{"compound": "GaAl3P3As", "space_group": "Cm", "system": "Si substituting for Ga, 1 in 4", "method": "HSE06", "calculated widest gap near the Fermi level [eV]": 2.042, "calculated gap between filled and empty levels [eV]": 0.000}
{"compound": "ScGa₅Al₂N₈", "space_group": "Cm", "system": "neutral v_N defect (site 1 of 8), periodic cell with 32 atoms", "method": "LDA", "remark": "doubtful: the moment doesn't fit the electron count, so bands are partly filled on this k-mesh", "calculated widest gap near the Fermi level [eV]": 1.179, "calculated gap between filled and empty levels [eV]": 0.000}
{"compound": "Ba₂ZrGeO₆", "space_group": "Fm3̄m", "system": "Ga_Ge defect, 1-in-4 replacement", "method": "LDA", "calculated widest gap near the Fermi level [eV]": 3.798, "calculated gap between filled and empty levels [eV]": 0.000}
{"compound": "InGaZnO₄", "space_group": "R3m", "method": "PBE0", "calculated widest gap near the Fermi level [eV]": 3.755, "calculated gap between filled and empty levels [eV]": 3.755, "experiment": "InGaZnO4 (phase not stated): band gap = 3.4 eV"}